According to transition-state theory on HSE06-D3(BJ)//r2SCAN+rVV10, tetrakis(dimethylamido)titanium adsorbed on a full inhibitor layer of acetylacetone (enol) (bound by Hacac + NH2* → C5H7O2* + NH3; 3.4 per nm²), less one molecule per cell, on amorphous Si3N4 with 4.3 NH2 and 4.3 NH per nm² (1.16 nm² cell, gas at 10 Pa) (remark: not checked against measurements; one patch of a glass that a learned potential made; the slab has a lower form; with estimated vibrations) has a log10 of the equilibrium site occupancy (fraction of sites) by the intact molecule at 250 °C, neglecting reactions of -12.4.

At the r²SCAN level, a Ga atom (neighbours O at 1.79, 1.81 and 1.86 Å; nearest metal Ga at 2.78 Å; 1.91 Å from the defect) at an O vacancy (charge +1; the missing O was bonded to 2 Ga and 1 Zn; nearest metals Ga at 1.9 Å, Zn at 1.9 Å, Ga at 1.9 Å, Ga at 3.1 Å and Ga at 3.3 Å) in In-Ga-Zn oxide (amorphous, 1:2:1 metal atomic ratio) (remark: not checked against measurements; a learned potential made the glass; the structure isn't a minimum in HSE06; this method's Ga and In couplings were 30 to 70% too small in two measured radicals; the isotropic part lacks core polarization; this form is never the stable one in HSE06) shows a ⁶⁹Ga isotropic hyperfine coupling constant of 502 MHz, a ⁶⁹Ga principal hyperfine coupling (smallest in magnitude) of 468 MHz, an intermediate-magnitude principal value of the ⁶⁹Ga hyperfine tensor of 471 MHz and a largest-magnitude principal value of the ⁶⁹Ga hyperfine tensor of 568 MHz.

According to r²SCAN, Ti on the Ru site at the Σ3 (111)[1-10] symmetric tilt grain boundary of CsCl-type RuAl (6.49 solute atoms per nm²) has a closest Ti-Ru approach of 2.23 Å, a closest Ti-Al approach of 2.70 Å, a Ti solute Bader net charge of 1.20 e and an additional expansion perpendicular to the boundary plane vs. the clean boundary of 0.17 Å.

At the LDA level, a (110) superlattice of perovskite SrTiO3 and BaZrO3 (2 and 2 cation planes in turn, stress-free, space group P2, pseudocubic axes a ≤ b) (remark: the same calculation in r2SCAN+rVV10 missed its lab check; the cell is polar, so this may be a frozen ferroelectric's response; omits the quantum motion that keeps real SrTiO3 non-polar) shows a soft-mode frequency ω_s in the a direction of 34 cm⁻¹, a soft-mode frequency along the b axis of 34 cm⁻¹, a soft-mode frequency ω_s in the c direction of 110 cm⁻¹, a soft-mode share of the a-axis lattice permittivity of 0.26, a b-axis soft-mode contribution normalized to the b-axis ionic dielectric constant of 0.33 and a soft-mode fraction of the ionic dielectric constant along c of 0.12.

At the ωB97M-V/SMD//B3LYP-D4 with 12 explicit outer waters level, the formation of [TeO(C2H3O2)(OH)4]⁻ and H2O from [TeO(OH)5]⁻ and C2H4O2 in aqueous media (ligand, in any protonation state: acetate) (remark: not checked against measurements, and ωB97M-V/SMD's mean absolute error on binding constants is 1.8 log units) shows a log K_eq at 25 °C of -0.7 and a ΔG° of reaction at 25 °C of 4.1 kJ/mol.

At the ωB97X-D3(BJ) level, gaseous Ni(dmap)⁺ (triplet, cation of: (1-dimethylamino-2-propoxo)nickel) shows a Hirshfeld charge on Ni of 0.62 e, a Hirshfeld charge on the 1-dimethylamino-2-propoxo ligand of 0.38 e, a Hirshfeld spin population on the Ni atom of 1.49 and a Hirshfeld spin population on the 1-dimethylamino-2-propoxo ligand of 0.51.

According to LAK on r2SCAN geometries, a Ga atom (neighbours O at 1.83, 1.84 and 1.90 Å; H at 1.79 Å; nearest metal Ga at 2.97 Å; 1.79 Å from the defect) with the most spin in its sphere at an O vacancy holding two H (charge +1; as H2; the missing O was bonded to 4 Ga; nearest metals Ga at 1.9 Å, Ga at 2.2 Å, Ga at 2.3 Å, Ga at 2.3 Å and Ga at 3.3 Å) in amorphous oxide of In and Ga in the atomic ratio 1:2 (remark: not checked against measurements; a learned potential made the glass; the isotropic part lacks core polarization; this form is never the stable one in HSE06) has a ⁶⁹Ga isotropic hyperfine coupling constant of 1824 MHz, a ⁶⁹Ga principal hyperfine coupling (smallest in magnitude) of 1753 MHz, an intermediate-magnitude principal value of the ⁶⁹Ga hyperfine tensor of 1756 MHz and a largest-magnitude principal value of the ⁶⁹Ga hyperfine tensor of 1962 MHz.

According to HSE06, Fe(Ga) in gallium nitride (charge -1, spin 2, about Cs symmetry, nucleus: Ga with 4 N at 1.92 to 1.96 Å, 3.15 Å from the atom with the most spin) (remark: the isotropic part lacks core polarization) has a gallium-69 contact hyperfine constant of 9.76 MHz and an anisotropic part (A∥ − a_iso)/2 of the ⁶⁹Ga hyperfine interaction of 0.73 MHz.

At the rev-vdW-DF2//r2SCAN+rVV10 level, the reaction [C2H3O2]* + HfCp(NMe2)3 → NMe2* + [C2H3O2]Hf(C5H5)(NMe2)2* (HfCp(NMe2)3 = (cyclopentadienyl)tris(dimethylamido)hafnium) at a full inhibitor layer of acetic acid (bound by AcOH → C2H3O2* + ½ H2; 7.6 per nm²) on bare Ru(0001) surface (1.57 nm² cell) (remark: not checked against measurements; from a constrained structure, not a true saddle) shows a transition-state level, with the zero of energy at the separated reactants of 5.57 eV and an activation barrier from the adsorbed state of 6.06 eV.

At the a collision-limit estimate on PBE0-D3(BJ) level, the gas-phase reaction ZnCl(NCO) → ZnCl + NCO (remark: not checked against measurements) shows a log10 of the upper-bound first-order rate constant (s⁻¹) in the high-pressure limit at 200 °C of -27.4, a log10 of the upper-bound first-order rate constant (s⁻¹) in the high-pressure limit at 300 °C of -19.5 and a log10 of the upper-bound first-order rate constant (s⁻¹) in the high-pressure limit at 400 °C of -14.0.

At the transition-state theory on optB88-vdW//r2SCAN+rVV10 level, tetrakis(tert-butoxo)hafnium adsorbed on bare W(110) surface (1.48 nm² cell) (remark: not checked against measurements) shows an Arrhenius desorption activation energy of the intact molecule at 250 °C of 2.94 eV, a lg(k_des/s⁻¹), molecular desorption, T = 150 °C of -10.8, a lg(k_des/s⁻¹), molecular desorption, T = 250 °C of -4.0, a lg(k_des/s⁻¹), molecular desorption, T = 350 °C of 0.5 and a lg(k_des/s⁻¹), molecular desorption, T = 450 °C of 3.7.

According to HSE06-D3(BJ)//r2SCAN+rVV10, the reaction O-[C5H13O2Si]* + Ru(EtCp)2 → O-Ru(EtCp)* + [C5H13O2Si]EtCp (Ru(EtCp)2 = bis(ethylcyclopentadienyl)ruthenium) at a full inhibitor layer of trimethoxy(propyl)silane (bound by Si(nPr)(OMe)3 + H* → SiC5H13O2* + CH4O; 2.8 per nm²), less one molecule per cell, on amorphous SiO2 with 4.1 OH per 100 Å² of surface (1.45 nm² cell) (remark: not checked against measurements; from a constrained structure, not a true saddle; one patch of a glass that a learned potential made; the slab has a lower form) has a transition-state level, with the zero of energy at the separated reactants of 4.55 eV and an activation barrier from the adsorbed state of 5.39 eV.

At the LAK on r2SCAN geometries level, a Ga atom (bonded to 4 O; to 5 O without the defect; 2.36 Å from the defect) at an O vacancy holding two H (charge 0; as two H on metals; the missing O was bonded to 2 In and 2 Ga; nearest metals Ga at 1.8 Å, In at 2.1 Å, Ga at 2.4 Å, In at 2.5 Å and In at 3.6 Å) in amorphous InGaZnO4 generated with a cooling rate of 270 K/ps (remark: such values missed their lab check; a learned potential made the glass) shows a ⁷¹Ga C_Q of -15.1 MHz.

According to r²SCAN, Ga(Ta) in θ-tantalum nitride (P-6m2) (remark: not checked against measurements) has an Ω_rel of 0.3 Å^3, a slope of the defect formation energy versus biaxial strain in the (001) plane (tensile positive) of 37 meV/% and a ∂E_form/∂ε for [100] uniaxial loading with free lateral relaxation, tensile strain positive of 13 meV/%.

According to LAK on r2SCAN geometries, a Zn atom (bonded to 4 O; 3.97 Å from the defect) at interstitial H (charge +1; as a hydroxyl; nearest metals Zn at 2.3 Å, Zn at 2.5 Å, Zn at 2.5 Å, In at 2.6 Å and Ga at 2.7 Å) in amorphous In-Ga-Zn oxide (In:Ga:Zn = 1:1:4) (remark: such values missed their lab check; a learned potential made the glass; the sign means little, as η is near 1) has a ⁶⁷Zn NMR quadrupolar coupling parameter C_Q of -14.9 MHz.

According to optB88-vdW on rev-vdW-DF2 geometries, an ordered monolayer of the sulfonic acid C4H10O3S (R-SO3H → RSO3* + H*, R = butyl, H* on a surface anion) on adsorbate-free α-Al2O3(0001) (5.11 molecules per nm², 1 per cell) (remark: this kind of calculation missed its lab check; such changes were mostly too negative) has a change in work function after coating, taken as the vacuum-level step with band bending neglected of -2.05 eV.